DFT results

clean TiN(100) surface, reaction Ru(tmm)(CO)3 → Ru(tmm)(CO)2* + CO* (Ru(tmm)(CO)3 = tricarbonyl(trimethylenemethane)ruthenium) at a full inhibitor layer of diethyl disulfide (bound by Et2S2 → 2 C2H5S*; 2.8 per nm²), less one molecule per cell,, 1.78 nm² cell, gas at 10 Pa / transition-state theory on optB88-vdW//r2SCAN+rVV10 (remark: not checked against measurements; a higher saddle may lie on the way; no saddle was found; other bonds change too; the product can fall back, so it assumes a further step that takes 1 s; the products lie above the transition state; with estimated vibrations) / log10 of the net rate per site in s⁻¹ at 150 °C, for this reaction in the absence of competing ones: -20.4 / log10 of the net rate per site in s⁻¹ at 250 °C, for this reaction in the absence of competing ones: -19.1 / log10 of the net rate per site in s⁻¹ at 350 °C, for this reaction in the absence of competing ones: -18.2
clean amorphous HfO2, reaction Ru(tmm)(CO)3 → Ru(tmm)(CO)2* + CO (Ru(tmm)(CO)3 = tricarbonyl(trimethylenemethane)ruthenium) at a full inhibitor layer of (dimethylamino)trimethylsilane (bound by SiMe3(NMe2) → SiC3H9* + C2H6N*; 0.8 per nm²), 1.19 nm² cell, gas at 10 Pa / transition-state theory on r2SCAN+rVV10 (remark: not checked against measurements; one patch of a glass that a learned potential made; with estimated vibrations) / log10 of the net rate per site in s⁻¹ at 150 °C, for this reaction in the absence of competing ones: -8.8 / log10 of the net rate per site in s⁻¹ at 250 °C, for this reaction in the absence of competing ones: -7.3 / log10 of the net rate per site in s⁻¹ at 350 °C, for this reaction in the absence of competing ones: -6.2
bare W(110), reaction C2H5S* + H2O → EtSH + OH* at a full inhibitor layer of ethanethiol (bound by EtSH → C2H5S* + ½ H2; 6.1 per nm²), 1.48 nm² cell, gas at 10 Pa / transition-state theory on optB88-vdW//r2SCAN+rVV10 (remark: r2SCAN+rVV10 missed its lab check on layers' densities and losses; the loss may only thin the layer) / log10 of the net rate per site in s⁻¹ at 150 °C, for this reaction in the absence of competing ones: -10.7 / log10 of the net rate per site in s⁻¹ at 250 °C, for this reaction in the absence of competing ones: -7.6 / log10 of the net rate per site in s⁻¹ at 350 °C, for this reaction in the absence of competing ones: -5.6 / log10 of the net rate per site in s⁻¹ at 450 °C, for this reaction in the absence of competing ones: -4.1
pristine Ru(0001), reaction CH3O3S* + H2O → MeSO3H + OH* at a full inhibitor layer of methanesulfonic acid (bound by MeSO3H → CH3SO3* + ½ H2; 5.7 per nm²), 1.57 nm² cell, gas at 10 Pa / transition-state theory on rev-vdW-DF2//r2SCAN+rVV10 (remark: r2SCAN+rVV10 missed its lab check on layers' densities and losses; the loss may only thin the layer; the reference surface relaxed to a lower form; the top comes before the co-reactant splits) / log10 of the net rate per site in s⁻¹ at 150 °C, for this reaction in the absence of competing ones: -26.8 / log10 of the net rate per site in s⁻¹ at 250 °C, for this reaction in the absence of competing ones: -21.6 / log10 of the net rate per site in s⁻¹ at 350 °C, for this reaction in the absence of competing ones: -18.0 / log10 of the net rate per site in s⁻¹ at 450 °C, for this reaction in the absence of competing ones: -15.5
amorphous Si3N4 with 4.3 NH2 and 4.3 NH per nm², reaction N-H* + Ru(tmm)(CO)3 → N-Ru(CO)3(tmm·H)* (Ru(tmm)(CO)3 = tricarbonyl(trimethylenemethane)ruthenium) at a full inhibitor layer of octylphosphonic acid (bound by OctPO3H2 + NH2* → PC8H18O3* + NH3; 4.3 per nm²), less one molecule per cell,, 1.16 nm² cell, gas at 10 Pa / transition-state theory on r2SCAN+rVV10 (remark: not checked against measurements; a lower path may exist; energies may be too low, as the slab itself rearranged; from a constrained structure, not a true saddle; its edge-sharing tetrahedra may be unusually reactive; one patch of a glass that a learned potential made; the final products' energy is unknown; the reference layer relaxed to a lower form; the slab has a lower form; with estimated vibrations) / log10 of the net rate per site in s⁻¹ at 150 °C, for this reaction in the absence of competing ones: -61.7 / log10 of the net rate per site in s⁻¹ at 250 °C, for this reaction in the absence of competing ones: -50.0 / log10 of the net rate per site in s⁻¹ at 350 °C, for this reaction in the absence of competing ones: -42.0
Si(100)-(2×1), with one H on each dimer atom, carrying the product of Mo(cht)(CO)3 → Mo(cht)(CO)2* + CO, reaction Mo(cht)(CO)2* + H2 → Mo(cht)(CO)(H2)* + CO, 1.18 nm² cell, gas at 10 Pa / transition-state theory on HSE06-D3(BJ)//r2SCAN+rVV10 (remark: not checked against measurements; the saddle may be that of another motion; with estimated vibrations) / log10 of the net rate per site in s⁻¹ at 150 °C, for this reaction in the absence of competing ones: -16.2 / log10 of the net rate per site in s⁻¹ at 250 °C, for this reaction in the absence of competing ones: -12.0 / log10 of the net rate per site in s⁻¹ at 350 °C, for this reaction in the absence of competing ones: -9.2 / log10 of the net rate per site in s⁻¹ at 450 °C, for this reaction in the absence of competing ones: -7.1
a-Al2O3 with an OH site density of 7.2 sites/nm², reaction [C4H10O3P]* + Mo(PhEt)2 → [C4H10O3P]Mo(PhEt)* + PhEt (Mo(PhEt)2 = bis(ethylbenzene)molybdenum) at a full inhibitor layer of butylphosphonic acid (bound by BuPO3H2 + OH* → PC4H10O3* + H2O; 5.4 per nm²), less one molecule per cell,, 1.11 nm² cell, gas at 10 Pa / transition-state theory on HSE06-D3(BJ)//r2SCAN+rVV10 (remark: not checked against measurements; crowded by its periodic images; from a constrained structure, not a true saddle; one patch of a glass that a learned potential made; the products lie above the transition state; the reference layer relaxed to a lower form; the separated products may be too high; the slab has a lower form; with estimated vibrations) / log10 of the net rate per site in s⁻¹ at 150 °C, for this reaction in the absence of competing ones: -22.9
SiOCH model surface of methylated a-SiO2 (2.8 Si-CH3/nm², 1.4 OH/nm²), reaction O-H* + Cu(hfac)2 → O-Cu(hfac)* + Hhfac (Cu(hfac)2 = bis(hexafluoroacetylacetonato)copper) at a full inhibitor layer of (dimethylamino)trimethylsilane (bound by SiMe3(NMe2) + H* → SiC3H9* + C2H7N; 0.7 per nm²), 1.45 nm² cell, gas at 10 Pa / transition-state theory on HSE06-D3(BJ)//r2SCAN+rVV10 (remark: not checked against measurements; crowded by its periodic images; no saddle was found; one patch of a glass that a learned potential made; the products lie above the transition state; the slab may have a lower form; with estimated vibrations) / log10 of the net rate per site in s⁻¹ at 150 °C, for this reaction in the absence of competing ones: -10.2 / log10 of the net rate per site in s⁻¹ at 250 °C, for this reaction in the absence of competing ones: -7.7 / log10 of the net rate per site in s⁻¹ at 350 °C, for this reaction in the absence of competing ones: -6.0
pristine Mo(110), reaction [C4H9O3P]H* + MoF6 → [C4H9O3P]MoF5* + HF at a full inhibitor layer of butylphosphonic acid (bound by BuPO3H2 → PC4H10O3* + ½ H2; 5.9 per nm²), 1.54 nm² cell, gas at 10 Pa / transition-state theory on rev-vdW-DF2//r2SCAN+rVV10 (remark: not checked against measurements; each molecule is taken to wait as the bound ion; from a constrained structure, not a true saddle; its electronic state is in doubt; the adsorbed precursor is ionized, so this holds only at about one per cell; the final products' energy is unknown; with estimated vibrations) / log10 of the net rate per site in s⁻¹ at 250 °C, for this reaction in the absence of competing ones: -34.4 / log10 of the net rate per site in s⁻¹ at 400 °C, for this reaction in the absence of competing ones: -26.3 / log10 of the net rate per site in s⁻¹ at 550 °C, for this reaction in the absence of competing ones: -21.3
pristine Pt(111), reaction Ru(tmm)(CO)3 → C7H5O3Ru* + H* (by C-H scission; Ru(tmm)(CO)3 = tricarbonyl(trimethylenemethane)ruthenium) at a full inhibitor layer of 3-hexyne (bound by hexyne → C6H9* + ½ H2; 3.0 per nm²), 1.67 nm² cell, gas at 10 Pa / transition-state theory on r2SCAN+rVV10 (remark: not checked against measurements; an unconfirmed saddle; assumes that the H is carried off; with estimated vibrations) / log10 of the net rate per site in s⁻¹ at 150 °C, for this reaction in the absence of competing ones: -27.4 / log10 of the net rate per site in s⁻¹ at 250 °C, for this reaction in the absence of competing ones: -22.6 / log10 of the net rate per site in s⁻¹ at 350 °C, for this reaction in the absence of competing ones: -19.2
amorphous Ta2O5 with 4.7 OH per nm² on which Mo(cht)(CO)3 has adsorbed as Mo(cht)(CO)2* with release of CO, reaction Mo(cht)(CO)2* + H2 → Mo(cht)(CO)(H2)* + CO, 1.27 nm² cell, gas at 10 Pa / transition-state theory on r2SCAN+rVV10 (remark: not checked against measurements; one patch of a glass that a learned potential made; the ligand could probably leave far faster unaided; the slab has a lower form; with estimated vibrations) / log10 of the net rate per site in s⁻¹ at 150 °C, for this reaction in the absence of competing ones: -15.6 / log10 of the net rate per site in s⁻¹ at 250 °C, for this reaction in the absence of competing ones: -11.4 / log10 of the net rate per site in s⁻¹ at 350 °C, for this reaction in the absence of competing ones: -8.6 / log10 of the net rate per site in s⁻¹ at 450 °C, for this reaction in the absence of competing ones: -6.5
pristine Rh(111), reaction [C6H5N]H* + Ru(EtCp)2 → [C6H5N]Ru(EtCp)* + EtCpH (Ru(EtCp)2 = bis(ethylcyclopentadienyl)ruthenium) at a full inhibitor layer of aniline (bound by aniline → C6H6N* + ½ H2; 3.0 per nm²), less one molecule per cell,, 0.99 nm² cell, gas at 10 Pa / transition-state theory on r2SCAN+rVV10 (remark: not checked against measurements; an unconfirmed saddle; r2SCAN+rVV10's magnetism here may be an artefact; the separated products may be too high; with estimated vibrations) / log10 of the net rate per site in s⁻¹ at 150 °C, for this reaction in the absence of competing ones: -17.7 / log10 of the net rate per site in s⁻¹ at 250 °C, for this reaction in the absence of competing ones: -14.6 / log10 of the net rate per site in s⁻¹ at 350 °C, for this reaction in the absence of competing ones: -12.4
pristine Cu(110), reaction MoO2Cl2 → MoO2Cl* + Cl* at a full inhibitor layer of (dimethylamino)trimethylsilane (bound by SiMe3(NMe2) → SiC5H14N* + ½ H2; 1.9 per nm²), 1.08 nm² cell, gas at 10 Pa / transition-state theory on optB88-vdW//r2SCAN+rVV10 (remark: not checked against measurements; from a constrained structure, not a true saddle; the product can fall back, so it assumes a further step that takes 1 s; the top may be a constrained point on the way into the layer; with estimated vibrations) / log10 of the net rate per site in s⁻¹ at 250 °C, for this reaction in the absence of competing ones: -2.1 / log10 of the net rate per site in s⁻¹ at 400 °C, for this reaction in the absence of competing ones: -2.3 / log10 of the net rate per site in s⁻¹ at 550 °C, for this reaction in the absence of competing ones: -4.2